When an O atom (bonded to 1 In and 2 Ga; 3.66 Å from the defect) at interstitial H (charge +1; as a hydroxyl; nearest metals Zn at 2.4 Å, Zn at 2.5 Å, Ga at 2.6 Å, Zn at 2.7 Å and In at 2.7 Å) in amorphous In-Ga-Zn oxide (In:Ga:Zn = 1:3:2) is calculated with DFT-r2SCAN (remark: such values missed their lab check; a learned potential made the glass), the ¹⁷O quadrupolar coupling constant C_Q is 4.55 MHz and the EFG asymmetry parameter η is 0.46.

When an O atom (bonded to 2 In and 1 Zn; 3.32 Å from the defect) at interstitial H (charge -1; as H on metal; nearest metals In at 1.8 Å, Ga at 2.7 Å, Zn at 2.8 Å, Ga at 3.1 Å and In at 3.3 Å) in low-density a-InGaZnO4 (ρ = 4.75 g/cm³) is calculated with LAK on r²SCAN geometries (remark: such values missed their lab check; a learned potential made the glass; usually not the lowest form at this charge; the sign means little, as η is near 1), the ¹⁷O quadrupolar coupling constant C_Q is -5.24 MHz.

When an O atom (bonded to 2 In and 2 Ga at 1.86 to 2.23 Å) in a-In–Ga–Zn–O with cation ratio In:Ga:Zn = 2:2:1 (quenched sample no. 7, free of defects) is calculated with DFT-r2SCAN (remark: such values missed their lab check; a learned potential made the glass), the ¹⁷O quadrupolar coupling constant C_Q is -2.37 MHz and the EFG asymmetry parameter η is 0.63.

When an O atom (bonded to 4 In; 3.45 Å from the defect) at interstitial H (charge -1; as a hydroxyl; nearest metals In at 2.7 Å, In at 2.9 Å, In at 2.9 Å, In at 3.0 Å and In at 3.2 Å) in non-crystalline In2O3 is calculated with DFT-r2SCAN (remark: such values missed their lab check; a learned potential made the glass; the structure isn't a minimum in HSE06; it may ionize in a larger cell; metals trap two of the electrons, and in HSE06 such forms are almost never as stable as charge +1; includes a lasting rearrangement of the glass), the ¹⁷O quadrupolar coupling constant C_Q is 2.61 MHz and the EFG asymmetry parameter η is 0.77.

We ran DFT-r2SCAN on an O atom (bonded to 2 In, 1 Ga and 1 Zn; 2.53 Å from the defect) at an O vacancy holding two H (charge +2; as one H on metal and a hydroxyl; the missing O was bonded to 1 In and 3 Zn; nearest metals In at 2.0 Å, Zn at 2.1 Å, Zn at 2.3 Å, Zn at 2.8 Å and Zn at 3.1 Å) in a-In–Ga–Zn–O with cation ratio In:Ga:Zn = 3:1:1 (remark: such values missed their lab check; a learned potential made the glass) and found that its ¹⁷O quadrupolar coupling constant C_Q is 2.72 MHz and its EFG asymmetry parameter η is 0.89.

When an O atom (bonded to 1 In, 1 Ga and 2 Zn; 3.54 Å from the defect) at interstitial H (charge +1; as a hydroxyl; nearest metals Zn at 2.4 Å, Zn at 2.4 Å, In at 2.7 Å, In at 2.8 Å and In at 2.8 Å) in a-In–Ga–Zn–O with cation ratio In:Ga:Zn = 2:1:3 is calculated with DFT-r2SCAN (remark: such values missed their lab check; a learned potential made the glass), the ¹⁷O quadrupolar coupling constant C_Q is -2.70 MHz and the EFG asymmetry parameter η is 0.73.

When an O atom (bonded to 3 In and 1 Ga at 1.94 to 2.33 Å) in a-In–Ga–Zn–O with cation ratio In:Ga:Zn = 2:3:1 (quenched sample no. 2, free of defects) is calculated with DFT-r2SCAN (remark: such values missed their lab check; a learned potential made the glass; the sign means little, as η is near 1), the ¹⁷O quadrupolar coupling constant C_Q is -2.11 MHz and the EFG asymmetry parameter η is 0.91.

When an O atom (bonded to 2 In and 1 Zn; 3.86 Å from the defect) at interstitial H (charge -1; as a hydroxyl; nearest metals In at 2.5 Å, In at 2.8 Å, In at 2.8 Å, In at 3.1 Å and In at 3.4 Å) in indium zinc oxide (amorphous, 2 In per 1 Zn) is calculated with LAK on r²SCAN geometries (remark: such values missed their lab check; a learned potential made the glass; metals trap two of the electrons, and in HSE06 such forms are almost never as stable as charge +1; includes a lasting rearrangement of the glass), the ¹⁷O quadrupolar coupling constant C_Q is 4.66 MHz.

When an O atom (bonded to 3 In and 1 Zn; 3.65 Å from the defect) at an O vacancy (charge +2; the missing O was bonded to 3 In and 1 Zn; nearest metals In at 2.4 Å, In at 2.4 Å, In at 2.4 Å, Zn at 2.9 Å and In at 3.2 Å) in a-In–Ga–Zn–O with cation ratio In:Ga:Zn = 3:1:2 is calculated with LAK on r²SCAN geometries (remark: such values missed their lab check; a learned potential made the glass), the ¹⁷O quadrupolar coupling constant C_Q is 2.65 MHz.

We ran HSE06 on r²SCAN geometries on an O atom (bonded to 2 Ga and 1 Zn at 1.87 to 1.91 Å) in a-In–Ga–Zn–O with cation ratio In:Ga:Zn = 1:2:1 (quenched sample no. 2, free of defects) (remark: such values missed their lab check; a learned potential made the glass) and found that its ¹⁷O quadrupolar coupling constant C_Q is 5.51 MHz.

We ran DFT-r2SCAN on an O atom (bonded to 1 In, 1 Ga and 2 Zn; 3.62 Å from the defect) at an O vacancy holding one H (charge -1; as H on metal; the missing O was bonded to 2 Ga and 1 Zn; nearest metals Ga at 1.8 Å, Zn at 2.0 Å, Ga at 2.4 Å, Zn at 2.5 Å and Zn at 3.1 Å) in amorphous In-Ga-Zn oxide (In:Ga:Zn = 1:3:6) (remark: such values missed their lab check; a learned potential made the glass; it may ionize in a larger cell; metals trap two of the electrons, and in HSE06 such forms are almost never as stable as charge +1) and found that its ¹⁷O quadrupolar coupling constant C_Q is -2.84 MHz and its EFG asymmetry parameter η is 0.81.

When an O atom (bonded to 2 In and 2 Zn; 2.94 Å from the defect) at an O vacancy holding one H (charge -1; as H on metal; the missing O was bonded to 3 In; nearest metals In at 1.9 Å, In at 2.2 Å, In at 2.4 Å, In at 2.5 Å and Ga at 3.6 Å) in a-In–Ga–Zn–O with cation ratio In:Ga:Zn = 5:1:6 is calculated with LAK on r²SCAN geometries (remark: such values missed their lab check; a learned potential made the glass; it may ionize in a larger cell; metals trap two of the electrons, and in HSE06 such forms are almost never as stable as charge +1; includes a lasting rearrangement of the glass), the ¹⁷O quadrupolar coupling constant C_Q is -1.18 MHz.

We ran LAK on r²SCAN geometries on an O atom (bonded to 2 Ga and 1 Zn at 1.86 to 1.94 Å) in gallium zinc oxide (amorphous, 5 Ga per 1 Zn) (quenched sample no. 2, free of defects) (remark: such values missed their lab check; a learned potential made the glass) and found that its ¹⁷O quadrupolar coupling constant C_Q is 5.25 MHz.

We ran DFT-r2SCAN on an O atom (bonded to 3 Ga at 1.84 to 1.91 Å) in non-crystalline Ga2O3 (quenched sample no. 3, free of defects) (remark: such values missed their lab check; a learned potential made the glass) and found that its ¹⁷O quadrupolar coupling constant C_Q is 6.58 MHz and its EFG asymmetry parameter η is 0.21.

We ran LAK on r²SCAN geometries on an O atom (bonded to 4 In; 3.94 Å from the defect) at an O vacancy (charge 0; the missing O was bonded to 3 In and 1 Zn; nearest metals In at 1.8 Å, Zn at 1.8 Å, In at 2.5 Å, In at 3.1 Å and Zn at 3.6 Å) in a-In–Ga–Zn–O with cation ratio In:Ga:Zn = 4:2:3 (remark: such values missed their lab check; a learned potential made the glass) and found that its ¹⁷O quadrupolar coupling constant C_Q is 2.10 MHz.

We ran LAK on r²SCAN geometries on an O atom (bonded to 2 Ga and 1 Zn at 1.83 to 2.00 Å) in a-In–Ga–Zn–O with cation ratio In:Ga:Zn = 1:1:2 (quenched sample no. 3, free of defects) (remark: such values missed their lab check; a learned potential made the glass) and found that its ¹⁷O quadrupolar coupling constant C_Q is 5.57 MHz.

We ran DFT-r2SCAN on an O atom (bonded to 2 Ga and 1 Zn at 1.84 to 1.97 Å) in amorphous In-Ga-Zn oxide (In:Ga:Zn = 1:4:1) (defect-free, quenched sample 1) (remark: such values missed their lab check; a learned potential made the glass) and found that its ¹⁷O quadrupolar coupling constant C_Q is 4.47 MHz and its EFG asymmetry parameter η is 0.43.

When an O atom (bonded to 3 In at 2.06 to 2.10 Å) in a-In–Ga–Zn–O with cation ratio In:Ga:Zn = 10:1:1 (quenched sample no. 1, free of defects) is calculated with r²SCAN with semicore states (remark: such values missed their lab check; a learned potential made the glass), the ¹⁷O quadrupolar coupling constant C_Q is 5.60 MHz.

When an O atom (bonded to 1 In and 2 Ga; 2.71 Å from the defect) at an O vacancy holding two H (charge 0; as two H on metals; the missing O was bonded to 1 In and 2 Ga; nearest metals Ga at 1.9 Å, Ga at 2.0 Å, In at 2.2 Å, In at 3.5 Å and Ga at 3.7 Å) in indium gallium oxide (amorphous, 1 In per 1 Ga) is calculated with DFT-r2SCAN (remark: such values missed their lab check; a learned potential made the glass), the ¹⁷O quadrupolar coupling constant C_Q is 4.89 MHz and the EFG asymmetry parameter η is 0.41.

We ran HSE06 on r²SCAN geometries on an O atom (bonded to 3 In and 1 Ga at 2.02 to 2.27 Å) in a-In–Ga–Zn–O with cation ratio In:Ga:Zn = 2:1:1 (quenched sample no. 2, free of defects) (remark: such values missed their lab check; a learned potential made the glass) and found that its ¹⁷O quadrupolar coupling constant C_Q is -3.75 MHz.

When an O atom (bonded to 2 In, 1 Ga and 1 Zn at 1.84 to 2.28 Å) in amorphous In-Ga-Zn oxide (In:Ga:Zn = 5:1:3) (defect-free, quenched sample 1) is calculated with HSE06 on r²SCAN geometries (remark: such values missed their lab check; a learned potential made the glass), the ¹⁷O quadrupolar coupling constant C_Q is 2.01 MHz.

When an O atom (bonded to 2 In and 1 Zn; 3.79 Å from the defect) at interstitial H (charge -1; as H on metal; nearest metals Zn at 1.8 Å, In at 1.9 Å, Zn at 2.4 Å, In at 3.3 Å and Zn at 3.4 Å) in amorphous In-Ga-Zn oxide (In:Ga:Zn = 2:1:2) is calculated with HSE06 on r²SCAN geometries (remark: such values missed their lab check; a learned potential made the glass; usually not the lowest form at this charge), the ¹⁷O quadrupolar coupling constant C_Q is -3.43 MHz.

When an O atom (neighbours Zn at 1.93 Å (which has 4 O), Zn at 1.95 Å (3 O), In at 2.01 Å (5 O); 2.89 Å from the defect) at an O vacancy holding one H (charge +1; as H on metal; the missing O was bonded to 4 Zn; nearest metals Zn at 1.8 Å, Zn at 1.8 Å, Zn at 2.4 Å, Zn at 2.9 Å and Zn at 3.1 Å) in indium zinc oxide (amorphous, 1 In per 5 Zn) is calculated with LAK on r²SCAN geometries (remark: such values missed their lab check; a learned potential made the glass; the sign means little, as η is near 1), the ¹⁷O quadrupolar coupling constant C_Q is 3.71 MHz and the EFG asymmetry parameter η is 0.98.